| compound | method | remark | result |
|---|---|---|---|
| Lu3Si5 on Si(001), with segregated Au | r2SCAN with HSE06 band edges | this method failed its lab check | Schottky barrier to the conduction band 0.02 eV; Schottky barrier to the valence band 1.10 eV |
| junction between β-(AlxGa1−x)2O3 (x = 0.25) and β-Al1.5In0.25Ga0.25O3 (substrate: β-Al1.5In0.25Ga0.25O3(010)) | a dielectric-dependent hybrid+SOC | this method failed a lab check: barrier for holes | valence band offset E_v(β-Al0.5Ga1.5O3) − E_v(β-Al1.5In0.25Ga0.25O3) 0.299 eV |